DFT results

Task: estimate the r2SCAN on HSE06 geometries result for Y substituting for Zr (YZr) in ordered Hf0.5Zr0.5O2 (Pc) (polar orthorhombic phase, Hf and Zr in alternate (001) planes, charge +1, spin 1, about C1 symmetry, nucleus: Zr with 7 O at 2.08 to 2.19 Å, 2.13 Å from the atom with the most spin) (remark: a lower, rearranged state exists; the isotropic part is numerically unsure by about 3 MHz; the isotropic part lacks core polarization; in a test radical the isotropic part was over 25% off the all-electron value).
Answer: isotropic ⁹¹Zr hyperfine coupling a 6.97 MHz

Q: What does HSE06 give for the C–Sc complex (CO–ScZr) in monoclinic zirconia (P21/c) (charge 0, spin 1/2, on the O site with 3 Zr at a mean 2.09 Å, about C1 symmetry, nucleus: Zr with 6 O at 2.04 to 2.34 Å and 1 C at 2.41 Å, 2.41 Å from the atom with the most spin) (remark: this charge is never the stable one; the isotropic part is numerically unsure by about 3 MHz; the isotropic part lacks core polarization)?
A: The isotropic ⁹¹Zr hyperfine coupling a is -17.0 MHz.

Task: estimate the PBEsol on HSE06 geometries result for the Al–vacancy complex (AlSi–VO) in zircon-type ZrSiO4 (charge 0, spin 1/2, about Cs symmetry, nucleus: Zr with 8 O at 2.12 to 2.28 Å, 3.63 Å from the atom with the most spin) (remark: the isotropic part is numerically unsure by about 3 MHz; the isotropic part lacks core polarization).
Answer: isotropic ⁹¹Zr hyperfine coupling a -15.2 MHz

Task: estimate the r2SCAN on HSE06 geometries result for Y on Hf's site next to Zr on Hf's site in monoclinic HfO2 (P21/c) (charge 0, spin 1/2, about C1 symmetry, nucleus: Zr with 7 O at 1.99 to 2.26 Å, part of the defect, 3.72 Å from the atom with the most spin) (remark: the isotropic part is numerically unsure by about 3 MHz; the isotropic part lacks core polarization; in a test radical the isotropic part was over 25% off the all-electron value).
Answer: isotropic ⁹¹Zr hyperfine coupling a 0.74 MHz